Calculated properties

gas-phase reaction ZrCl(NMe2)3 → Zr(NMe2)3 + Cl | a collision-limit estimate on r2SCAN-D4//PBE0-D3(BJ) (remark: not checked against measurements) | upper limit of log10 k∞ (k∞ in s⁻¹) at 200 °C: -40.9 | upper limit of log10 k∞ (k∞ in s⁻¹) at 300 °C: -30.8 | upper limit of log10 k∞ (k∞ in s⁻¹) at 400 °C: -23.7
isolated C⁰–Pt⁰ atom pair, lowest electronic state found, classical scattering by the repulsive part of the potential, by centre-of-mass energy | scalar-relativistic LDA (remark: not checked against measurements) | transport cross section at 100 eV: 2.54 Å² | transport cross section at 300 eV: 1.61 Å² | transport cross section at 1000 eV: 0.822 Å² | transport cross section at 3000 eV: 0.385 Å²
3C-silicon carbide (F-43m, #216), carbon-site molybdenum, charge +2, Mo relaxed off the site, no free-carrier scattering, 1e20 defects/cm³ | PBEsol (partly with r2SCAN force constants) + T-matrix and Boltzmann transport (remark: the same calculation in r2SCAN missed its lab check on dopants that give free carriers; the defect's scattering is probably a little low; from a small supercell, whose images affect the defect strongly) | mean phonon relaxation rate due to defect scattering at 2 THz: 2.1 ns⁻¹ | mean phonon relaxation rate due to defect scattering at 3 THz: 60 ns⁻¹ | mean phonon relaxation rate due to defect scattering at 4 THz: 300 ns⁻¹ | mean phonon relaxation rate due to defect scattering at 6 THz: 140 ns⁻¹ | mean phonon relaxation rate due to defect scattering at 8 THz: 180 ns⁻¹ | mean phonon relaxation rate due to defect scattering at 12 THz: 160 ns⁻¹
free-standing (01-11) film of 6 cation layers cut from hexagonal (P-3m1) La2O3, indexed on a 3.9 × 3.9 × 6.1 Å cell, 2×1 cell, with 5 H2O taken up on each face per 55 Å² cell | LDA on r2SCAN+rVV10 geometries (remark: not checked against measurements) | energy relative to the bulk hexagonal (P-3m1) phase and free H2O at 0 K: -343.3 meV per cation
an isolated pair of neutral Sr and Ba atoms, lowest electronic state found | scalar-relativistic r2SCAN | HOMO level at 2.4 Å separation: -2.76 eV | HOMO level at 2.6 Å separation: -2.80 eV | HOMO level at 2.8 Å separation: -2.82 eV | HOMO level at 3 Å separation: -2.70 eV | HOMO level at 3.25 Å separation: -2.47 eV | HOMO level at 3.5 Å separation: -2.28 eV
BBB(a) → B2(a) + B(a) on NiAl(110)-Al/Ni | optB88-vdW//rev-vdW-DF2 (remark: the same calculation in rev-vdW-DF2 missed its lab check; the saddle has no imaginary mode on a rigid slab; the surface itself rearranges) | activation energy (Ea) relative to the adsorbed reactant state: 1.14 eV
wurtzite GaN (P63mc), vacancy of Ga next to interstitial H, charge +1, spin 3/2, about Cs symmetry, nucleus: Ga with 4 N at 1.93 to 1.94 Å, 1.94 Å from the atom with the most spin, mean of 2 alike, the higher in isotropic coupling's size of 2 such | DD-PBE0 on HSE06 geometries (remark: a state with opposed spins is lower; the ground state is unsure) | ⁶⁹Ga quadrupole coupling constant: 11.2 MHz | N↑ − N↓ in the atom's Voronoi cell: -0.004 electrons
gas-phase dissociative ionization e⁻ + BH2(SMe) → BH2⁺ + SMe + 2 e⁻ | ωB97M-V//ωB97X-D3(BJ) (remark: not checked against measurements) | thermochemical threshold at 0 K: 12.97 eV
amorphous Ga2O3, O atom (bonded to 3 Ga at 1.81 to 1.90 Å) (the lower in coupling of 2 such), defect-free, quenched sample 1 | DFT (r2SCAN) (remark: such values missed their lab check; a learned potential made the glass) | ¹⁷O QCC (C_Q): 5.28 MHz | EFG asymmetry parameter η: 0.65
amorphous SiO2 with 4.1 OH groups/nm², C atom (in C3H8ClOSi; bonded to 2 H, C and Si) of the adsorbed product of the step O-Si(nPr)Cl2* + H2O → O-Si(nPr)Cl(OH)* + HCl (earlier: Si(nPr)Cl3 binds at O-H and loses Cl as HCl), coverage 0.69 per nm² | r2SCAN+rVV10 (remark: one small patch, and a learned potential made the glass; the surface is metastable, as it has a lower form; the product may have lower forms) | shortest C–H bond: 1.09 angstrom | distance from C to its farthest bonded H neighbor: 1.10 angstrom | bonded C–C distance: 1.54 angstrom | C–Si bond length: 1.84 angstrom | vertical distance above the highest heavy atom of the adsorbate-free surface: 2.0 angstrom
MoF6 adsorbed on hydroxylated monoclinic HfO2(-111), with 2.3 terminal OH, 2.3 bridging OH and 2.3 H2O per nm², coverage 0.76 per nm², intact | r2SCAN+rVV10 (remark: not checked against measurements; a bond of the surface opens) | adsorption energy E_ads (negative = exothermic): -2.67 eV
Ca-doped GaN in the planar-constrained layered hexagonal phase (12.5% cation substitution, compensating vacancies at 4.17% of N sites), stress-free, one quasi-random Ga42Ca6N46 cell | DFT (r2SCAN) (remark: not checked against measurements) | a-axis length: 3.383 angstrom | c-axis lattice parameter: 4.714 angstrom
gas-phase DEA channel SiF(NH3) + e⁻ → SiF⁻ + NH3 | CCSD(T)//ωB97X-D3(BJ) (remark: not checked against measurements) | thermochemical threshold at 0 K: -0.10 eV
isolated Mg⁰–Y⁰ atom pair, lowest electronic state found, relative to the separate atoms | scalar-relativistic CCSD(T) (remark: not checked against measurements; less sure, as one determinant describes the pair poorly) | potential energy of interaction with the atoms 1.5 Å apart: 17.46 eV | potential energy of interaction with the atoms 1.8 Å apart: 7.183 eV | potential energy of interaction with the atoms 2 Å apart: 4.177 eV | potential energy of interaction with the atoms 2.2 Å apart: 2.406 eV | potential energy of interaction with the atoms 2.6 Å apart: 0.777 eV
amorphous Al2O3 with 7.2 OH per nm², surface Al atom (bonded to 5 O, and to O of the adsorbate; 2.0 Å below the adsorbate-free surface's top heavy atom) beside intact adsorbed MeCHO, coverage 0.90 per nm² | PBEsol ΔSCF on r2SCAN+rVV10 geometries (remark: one small patch, and a learned potential made the glass; the surface is metastable, as it has a lower form; at best metastable, as a reacted form is lower) | Al 2p3/2 CLS relative to the substrate component: 0.64 eV
single F-for-O substitution in a low-density model of amorphous InGaZnO4 at 5.53 g/cm³, at an O site originally bonded to Ga at 1.87 Å, In at 2.11 Å, In at 2.24 Å, In at 2.42 Å, Fermi level at the conduction band minimum, against ½F2 and ½O2 | HSE06 (relaxed in HSE06) (remark: a learned potential made the glass; not checked against measurements; one site in one model; includes a lasting rearrangement of the glass) | defect formation energy E^f[X^q] for q = +1: -0.80 eV | defect formation energy E^f[X^q] for q = -1: 1.01 eV
the Hf adatom on Si-terminated C49 HfSi2(021), ideal cut | PBEsol + transition-state theory with r2SCAN vibrations (remark: the same calculation in r2SCAN missed its lab check on pure metals' adatoms; a lower path may exist; another, rearranged cut of this plane is lower; this ideal face wouldn't be stable in equilibrium) | log10 of the defect diffusion coefficient along [100] in cm²/s at 300 °C: -14.9 | log10 of the surface-layer thickness–diffusivity product for mass transport (δD, cm^3 s^-1), 100 °C, along [100], at exact stoichiometry: -55.4 | log10 of the surface-layer thickness–diffusivity product for mass transport (δD, cm^3 s^-1), 300 °C, along [100], at exact stoichiometry: -39.4 | log10 of the surface-layer thickness–diffusivity product for mass transport (δD, cm^3 s^-1), 400 °C, along [100], at exact stoichiometry: -35.0
Sr and Zr co-doped wurtzite GaN (12.5% and 12.5% of cation sites, respectively), stress-free, one quasi-random Ga36Sr6Zr6N48 cell | r2SCAN+rVV10 | ECN of Ga: 3.9 | average bond length of Ga: 1.962 angstrom | ECN of Zr: 4.0 | average bond length of Zr: 2.076 angstrom | ECN of Sr: 4.1 | average bond length of Sr: 2.408 angstrom
gaseous Zn(NEt2)2, name: bis(diethylamido)zinc | binary-encounter-Bethe (BEB) theory on Hartree-Fock orbitals with an ωB97M-V threshold (remark: not checked against measurements) | electron-impact TICS at 50 eV: 26.9 Å² | electron-impact TICS at 70 eV: 28.7 Å² | electron-impact TICS at 100 eV: 28.2 Å² | electron-impact TICS at 200 eV: 22.9 Å² | electron-impact TICS at 500 eV: 13.8 Å² | electron-impact TICS at 1000 eV: 8.48 Å²
cubic scandium oxide, hydrogen interstitial, charge +1, atom: Sc with 6 O at 2.01 to 2.43 Å, 3.4 Å from the defect | DFT (r2SCAN) | ground-state partial charge on scandium from Bader analysis: 2.07 e | Δq_Bader(Sc) relative to the pristine bulk: 0.00 e
β-Si3N4(0001) with 6.0 NH2 and 6.0 NH per nm², after F-for-NH2 exchange at 0.7 per nm², 1.50 nm² cell | r2SCAN+rVV10 | no. of broken back bonds (whole cell): 0.0
chd ligand (1,3-cyclohexadiene) bound to the Ru(0001) surface, chd: 1,3-cyclohexadiene | detailed balance with unit sticking on r2SCAN+rVV10//rev-vdW-DF2 (remark: the same calculation in rev-vdW-DF2 missed its lab check on binding energies) | desorption rate constant at 200 °C, log10(k/s⁻¹): -12.8 | desorption rate constant at 300 °C, log10(k/s⁻¹): -7.4 | desorption rate constant at 400 °C, log10(k/s⁻¹): -3.7
gas-phase dissociative ionization e⁻ + MoCp → Mo + Cp⁺ + 2 e⁻ | r2SCAN-D4//ωB97X-D3(BJ) (remark: not checked against measurements) | thermochemical threshold at 0 K: 10.29 eV
CuAu-I ordered InGaAs2 (P-4m2), C on As's site next to C on As's site, In and Ga in alternate (001) planes (the real alloy is mostly random), charge +2, atom: C with 1 C at 1.26 Å and 1 Ga at 2.03 Å, part of the defect | DFT (r2SCAN) (remark: leaves out electrons in basins with no nucleus) | ground-state partial charge on carbon from Bader analysis: -0.02 e
gas-phase dissociative electron attachment e⁻ + MoMeCl4 → MoMeCl3⁻ + Cl | PBE0-D3(BJ)//ωB97X-D3(BJ) (remark: not checked against measurements) | thermochemical threshold at 0 K: -0.13 eV
Pt-Ga compound Pt3Ga (P4/mbm, #127), r2SCAN structure | DFT (PBEsol) | areal ballistic conductance for transport normal to the (001) plane: 0.394 ×10¹⁵ S/m² | areal ballistic conductance for transport normal to the (100) plane: 0.512 ×10¹⁵ S/m² | areal ballistic conductance for transport normal to the (110) plane: 0.506 ×10¹⁵ S/m² | areal ballistic conductance for transport normal to the (101) plane: 0.497 ×10¹⁵ S/m² | areal ballistic conductance for transport normal to the (111) plane: 0.494 ×10¹⁵ S/m²
[Cr(C6H4O2)(H2O)4]+ in water, octahedral, quartet, ligand bound by 2 phenolic O; ligand, in any protonation state: catecholate | B3LYP-D4/C-PCM with no outer waters | bond length from Cr to the ligand's phenolic O: 1.900 Å | shortest bond distance between chromium and an aqua ligand: 2.044 angstrom | longest Cr–O(aqua) distance: 2.076 angstrom
tungsten disilicide (I4/mmm, #139), Cu impurity, rich limits set by the pure elements or spontaneous vacancies, ignoring other compounds | RPBE on r2SCAN geometries (remark: not checked against measurements; may not be converged with the cell's size; this route is in doubt) | equilibrium Ea for interstitial diffusion from the ground-state site, W-rich: 5.85 eV | equilibrium Ea for interstitial diffusion from the ground-state site, Si-rich: 5.40 eV
Sn-doped tetragonal HfO2 (P42/nmc) with 6.25% of the cation sites substituted, clamped to the polar phase's (001) plane at -2% biaxial strain, in its own lowest orientation, one quasi-random Hf30Sn2O64 cell | r2SCAN+rVV10 (remark: the tetragonal cell is distorted, and is tetragonal only on average) | mean Born charge of tin: 4.38 e | mean Born charge of hafnium: 5.18 e | mean Born charge of oxygen: -2.57 e
product-side complex on the gas-phase silylation pathway from IrCl3 + Si2H6 to Ir(SiH3)Cl2 + SiH3Cl, triplet | ωB97X-D3(BJ) | r_Si–Cl (bond formed during the reaction): 2.06 angstrom | Si-Cl MBO (bond formed on reaction): 1.11
amorphous mixed oxide of indium, gallium and zinc in the atomic proportions 2:1:3, Zn atom (neighbours O at 1.89, 1.95 and 1.99 Å; nearest metal In at 2.80 Å; 1.53 Å from the defect) at an O vacancy (charge +1; the missing O was bonded to 1 In and 2 Zn; nearest metals Zn at 1.5 Å, In at 2.0 Å, Zn at 2.6 Å, Zn at 3.3 Å and Zn at 3.4 Å) | DFT (r2SCAN) (remark: not checked against measurements; a learned potential made the glass; it may ionize in a larger cell; the isotropic part lacks core polarization; this form is never the stable one in HSE06) | isotropic HFCC of ⁶⁷Zn: 66.7 MHz | ⁶⁷Zn hyperfine principal value (smallest in magnitude): 58.4 MHz | ⁶⁷Zn HFC tensor principal value of intermediate magnitude: 63.4 MHz | ⁶⁷Zn HFC tensor principal value of greatest magnitude: 78.3 MHz
La3ZrSb5 (lanthanum zirconium antimonide) (P6_3/mcm, #193), r2SCAN structure | HSE06 + Boltzmann transport with a constant mean free path (remark: not checked against measurements; without dispersion, so weakly bound layers or chains may lie too far apart) | orbital magnetoresistance with the field perpendicular to the current (three-axis average, field × mean free path = 100 T nm): 3.4 % | orbital magnetoresistance with the field perpendicular to the current (three-axis average, field × mean free path = 1000 T nm): 56 % | orbital magnetoresistance with field parallel to current (average of three axes, B times mean free path = 100 T nm): 2.1 % | orbital magnetoresistance with field parallel to current (average of three axes, B times mean free path = 1000 T nm): 27 %